amorphous indium gallium oxide with an atomic In:Ga ratio of 1:5, Ga atom (bonded to 5 O; 3.81 Å from the defect) at an O vacancy (charge +2; the missing O was bonded to 3 Ga; nearest metals Ga at 1.8 Å, Ga at 2.3 Å, Ga at 2.4 Å, Ga at 2.5 Å and In at 3.5 Å)
functional: HSE06 on r2SCAN geometries
remark: such values missed their lab check; a learned potential made the glass
⁷¹Ga quadrupolar coupling constant C_Q: 10.4 MHz